compound; space group; case; theory; remark; result
wurtzite AlN; -; B_Al–Li_Al, most stable configuration of each charge state; HSE06 hybrid DFT; not checked against measurements; "lowest eigenvalue of the elastic dipole tensor in charge state 0 (positive for lattice expansion) -10.5 eV; middle principal value of the elastic dipole tensor Pij at q = 0 (positive = expands the crystal) -7.8 eV; maximum eigenvalue of the elastic dipole tensor Pij for q = 0 (positive = expansive) -4.7 eV"
single H adatom on bare rutile TiO2(110); -; -; HSE06+D3(BJ)//r²SCAN+rVV10; "not checked against measurements; the program warned about an electronic state; may depend on the cell and k-mesh; depends on the slab's thickness"; atomic adsorption energy with respect to the isolated atom (negative means binding) -2.402 eV
aqueous Ge–H oxidation reaction between CH3C(O)OOH and the GeH(GeH3)2-H cluster model of Ge; -; 3 extra explicit waters, c(etchant) = 1 mol/L, oxidation in one step; r²SCAN-D4/SMD//B3LYP-D4; "this method missed its lab check; the change with temperature is unreliable; B3LYP-D4 and ωB97M-V disagree, so the saddle may be misplaced; ωB97M-V's barriers for Ge and SiGe are far above those from measured etch rates"; log10 of the per-bond transition state theory rate in s⁻¹ at 80 °C in 1 M etchant 2.0
CCHCHCHC adsorbed on Al3Sc(111) exposing both Al and Sc atoms; -; -; RPBE//rev-vdW-DF2; the same calculation in rev-vdW-DF2 missed its lab check; formation energy (reference species: CH4(g), H2(g)) 7.43 eV
amorphous Ga-Zn oxide (Ga:Zn = 1:5); -; "O atom (bonded to 1 Ga and 3 Zn; 2.75 Å from the defect) at interstitial H (charge -1; as H on metal; nearest metals Zn at 1.6 Å, Zn at 2.7 Å, Zn at 2.8 Å, Zn at 3.0 Å and Zn at 3.2 Å)"; r2SCAN meta-GGA; "not checked against measurements; a learned potential made the glass; usually not the lowest form at this charge; includes a lasting rearrangement of the glass; without the cell's charged background, about 0.2 eV higher per unit of positive charge; with the core hole its sign may differ"; "initial-state O 1s core-level binding energy shift relative to the O average in the defect-free film -0.14 eV; initial-state ΔBE(O 1s) vs. the same atom without the defect -0.06 eV"
wurtzite Al0.67Sc0.33N with Zn on 2.08% of the cation sites and Si on 2.08% of the cation sites; -; stress-free, one quasi-random Al30Sc16SiZnN48 cell; DFT (PBEsol); the same calculation in r2SCAN+rVV10 missed its lab check; "ε∞ (E ⊥ c) 5.44; electronic dielectric constant along [0001] 5.77"
amorphous Al2O3 with 7.2 OH per nm²; -; reaction Mo(MeCp)(CO)2(NO) → Mo(MeCp)(CO)(NO)* + CO (Mo(MeCp)(CO)2(NO) = dicarbonyl(methylcyclopentadienyl)(nitrosyl)molybdenum), 1.11 nm² cell, gas at 10 Pa; transition-state theory on HSE06-D3(BJ)//r²SCAN+rVV10; "r2SCAN+rVV10 missed its lab check on sticking probabilities; one patch of a glass that a learned potential made; the slab has a lower form"; "Arrhenius activation energy for reaction from the adsorbed state (250 °C) 1.30 eV; log10[k(250 °C)/s⁻¹] for the adsorbed precursor state reacting -0.6; log10 of the back-reaction rate constant in s⁻¹ at 250 °C 5.8; log10 of the reaction probability per impingement at T = 250 °C -8.7"
benzotriazole adsorbed on fluorinated monoclinic HfO2(-111), with 18.3 F per nm²; -; coverage 0.76 per nm², intact; ωB97M-V//r²SCAN+rVV10; "not checked against measurements; the surface is metastable, as it has a lower form; a bond of the surface opens"; adsorption energy E_ads (negative = exothermic) -1.69 eV
indium-doped Al0.67Sc0.33N, hexagonal BN-like polymorph with planarity enforced, 4.17% cation-site doping; -; cell and ions relaxed to zero stress, single Al30Sc16In2N48 SQS cell; DFT (PBEsol); not checked against measurements; "a-axis lattice constant 3.451 Å; cell length c 4.304 Å"
AlF adsorbed on NiAl(110) exposing both Al and Ni atoms; -; -; rev-vdW-DF2; -; "ΔZPE of adsorption 0.05 eV; sum of net atomic Bader charges over the adsorbate 0.69 e; adsorption-induced work function shift Δφ for a surface area of 0.94 nm² per adsorbate 0.41 eV; largest harmonic frequency of the adsorbed species 827 1/cm"
CdTe; F-43m, no. 216; interstitial copper at a coherent (111) twin boundary, twinned by rotation, not reflection, net charge +1; HSE06 on r²SCAN geometries; not checked against measurements; minimum segregation energy over sites in the planar fault, for the side of the polar fault on which the defect has the lower energy, negative if bound to the fault -0.013 eV
monoclinic As2Se3; P2_1/c, no. 14; B_As, 4e site, 3-fold Se coordination, ⟨d⟩ = 2.42 Å; r²SCAN+rVV10 with HSE06 band edges; a further charge may be stable; only stable charge state q 0.00 e